First-principles data

AlBNP (R3m), P_i^0, 28-atom supercell, referenced to the pure elements
functional: DFT-LDA
remark: doubtful: it includes the strain energy of another functional's geometry
formation energy: 5.08 eV